Computed values

Formula & Space group & System & Theory & Result \\
\hline
YScAgCu & P4mm & Li_Cu, 1 in 8 & GGA-PBEsol & substitution energy E_sub 0.76 eV \\
YAu4Zn3 & R-3m & - & GGA-PBEsol & electronic density of states near the Fermi level (within about 0.4 eV) 0.361 states/eV per atom \\
Y3GaN & Cmcm & - & GGA-PBEsol & electronic density of states near the Fermi level (within about 0.4 eV) 0.704 states/eV per atom \\
BaMg2Si2 (100) surface & I4/mmm & 13.8 Å film & MACE-MPA-0 (machine-learned potential) & surface formation energy 0.83 J/m² \\